DFT (PBEsol) predicts that nickel on a lattice site in BC8 Si (1/64 substitution) has a substitutional energy of 0.00 eV.
mBEEF gives oxygen-site bromine (site 1 of 2) in Sn₃O₄ [P2₁/c, No. 14] (1/16 substitution) (remark: doubtful: it includes the strain energy of another functional's geometry) a substitutional energy of 4.47 eV.
rMS-RPBEl predicts that titanium-site lead (next to 3 C) in Ti₄Ga₂CN [P3̄m1, No. 164] (1/16 substitution) (remark: doubtful: it includes the strain energy of another functional's geometry) has a substitutional energy of 5.32 eV.
PET-OMat-S (machine-learned potential) predicts that platinum-site nickel (4-fold site) in Sr₂Pt₃AgSn₄ [P4̄m2, No. 115] (1/12 substitution) has a substitutional energy of 1.03 eV.
PET-OMat-S (machine-learned potential) predicts that yttrium-site lutetium in CaYIr₄ [F4̄3m, No. 216] (1/4 substitution) has a substitutional energy of 0.00 eV.
r2SCAN+rVV10 predicts that molybdenum-site hafnium in WMoSi₂ [P4mm, No. 99] (1/8 substitution) has a substitutional energy of 0.59 eV.
hybrid DFT (HSE06) gives iodine-site bromine (site 2 of 4) in MoI₃ [Pmmn, No. 59] (1/24 substitution) (remark: doubtful: it includes the strain energy of another functional's geometry) a substitutional energy of -0.44 eV.
DFT (r2SCAN) predicts that tantalum-site bismuth in a sheet of TaTe₂ (1/12 substitution) has a substitutional energy of 1.48 eV.
rev-vdW-DF2 gives tellurium-site selenium (site 1 of 2) in Y₈GaTe₄S₃ [R3̄m, No. 166] (1/8 substitution) (remark: doubtful: it includes the strain energy of another functional's geometry) a substitutional energy of -0.82 eV.
DFT (PBEsol) predicts that magnesium-site tungsten in Mg₃N₂ [Ia3̄, No. 206] (1/24 substitution) has a substitutional energy of 4.37 eV.
r2SCAN+rVV10 gives nickel-site aluminum in PtPdNi₂Si₂ [P4mm, No. 99] (1/8 substitution) a substitutional energy of 1.94 eV.
hybrid DFT (HSE06) predicts that tin-site nickel in stannite Cu₂HgSnTe₄ (1/4 substitution) (remark: doubtful: it includes the strain energy of another functional's geometry) has a substitutional energy of 1.18 eV.
SevenNet-l3i5 (machine-learned potential) predicts that tin-site indium (site 1 of 4) in Au₃CuSn₄ [P3̄m1, No. 164] (1/24 substitution) has a substitutional energy of -0.06 eV.
PET-OMat-S (machine-learned potential) gives titanium-site manganese in MAX-phase Ti₂GaN (1/16 substitution) a substitutional energy of 1.95 eV.
OFR2 predicts that carbon-site boron (3-fold site) in Y₂Cr₂C₃ [C2/m, No. 12] (1/12 substitution) (remark: doubtful: it includes the strain energy of another functional's geometry) has a substitutional energy of 0.41 eV.
DFT (r2SCAN) predicts that Pt substituting for Zn in Cu2ZnSnS4 [I-4] (1 in 4) has a substitutional energy of 2.43 eV.
DFT (r2SCAN) predicts that germanium-site antimony in NbNiGe [I4/mmm, No. 139] (1/10 substitution) has a substitutional energy of 1.18 eV.
DFT (LDA) predicts that La substituting for V (12-fold site) in V5Se4 [I4/m] (1 in 15) (remark: doubtful: it includes the strain energy of another functional's geometry) has a substitutional energy of 3.35 eV.
MACE-MPA-0 (machine-learned potential) predicts that molybdenum-site tungsten (next to 6 Al and 8 Mo) in Mo₄Al₃ [I4/mmm, No. 139] (1/20 substitution) has a substitutional energy of 0.26 eV.
DFT (PBEsol) predicts that silicon-site vanadium (site 1 of 3) in GeSi₅C₅Sn [P3, No. 143] (1/15 substitution) has a substitutional energy of 1.76 eV.
DFT (r2SCAN) predicts that indium-site zinc in InGa₂AlP₄ [Pm, No. 6] (1/4 substitution) has a substitutional energy of 0.60 eV.
DFT (PBEsol) gives osmium-site cobalt in GdOs₂Si₂ [I4/mmm, No. 139] (1/10 substitution) a substitutional energy of -0.36 eV.
r2SCAN-L predicts that Ti substituting for Sn in L12 Pd3Sn [Pm-3m] (1 in 8) has a substitutional energy of -0.49 eV.
DFT (r2SCAN) predicts that Ga substituting for Al in Ni5Al [Cmmm] (1 in 6) (remark: doubtful: it includes the strain energy of another functional's geometry) has a substitutional energy of 0.59 eV.
rSCAN gives selenium-site bromine (site 3 of 3) in Sb₂Se₃ [P2₁/m, No. 11] (1/24 substitution) (remark: doubtful: it includes the strain energy of another functional's geometry) a substitutional energy of -0.49 eV.
r2SCAN+D3(BJ) predicts that zinc-site boron in sphalerite ZnSe (1/16 substitution) has a substitutional energy of 4.08 eV.
r2SCAN+SOC gives Tl substituting for Al in Ca3AuAl3Ge2 [P31m] (1 in 9) (remark: doubtful: it includes the strain energy of another functional's geometry) a substitutional energy of 0.60 eV.
hybrid DFT (HSE06) predicts that Bi substituting for Nb (4-fold site) in Nb5Si3 [Fmmm] (1 in 20) (remark: doubtful: it includes the strain energy of another functional's geometry) has a substitutional energy of 6.23 eV.
MACE-MPA-0 (machine-learned potential) gives titanium-site gold in Ti₂Ag [I4/mmm, No. 139] (1/18 substitution) a substitutional energy of -0.06 eV.
DFT (PBEsol) predicts that lithium-site magnesium in LiO [P4₂/mnm, No. 136] (1/16 substitution) has a substitutional energy of -0.88 eV.
DFT (LDA) gives zirconium-site hafnium in ZrPdSi [Pnma, No. 62] (1/8 substitution) (remark: doubtful: it includes the strain energy of another functional's geometry) a substitutional energy of 0.18 eV.
optB88-vdW predicts that platinum-site iridium in Y₄PtAl₃ [Pmm2, No. 25] (1/4 substitution) (remark: doubtful: it includes the strain energy of another functional's geometry) has a substitutional energy of 0.77 eV.